First-principles data

With HSE06@PBE, we obtain for In3GaTe2Se2 (P3m1) (+2% uniaxial strain along [1-100]) a calculated lowest direct bandgap of 0.665 eV.

Calculations on Pb₂ZrTiO₆ (P4mm) with PBE0 yield a calculated lowest direct bandgap of 4.104 eV.

Calculations on YScN2 (P4/mmm) with HSE06 yield a calculated lowest direct bandgap of 0.953 eV.

With LDA, we obtain for AlGaHfMoO8 (Cm) (+2.4% biaxial strain in the (010) plane, other dimensions held) a calculated lowest direct bandgap of 1.837 eV.

Calculations on KLaSn₂O₆ (P4/mmm) with HSE06@PBE yield a calculated lowest direct bandgap of 3.283 eV.

With PBE+D4, we obtain for InCu₇O₄ (C2/m) a calculated lowest direct bandgap of 0.642 eV.

Calculations on A-type Y₂O₃ (P-3m1) with HSE03 yield a calculated lowest direct bandgap of 5.647 eV. In experiments on Y2O3 (Ia-3), the band gap is 5.6 eV (approximate).

Calculations on InScO₃ (P3m1) with HSE06 yield a calculated lowest direct bandgap of 3.661 eV.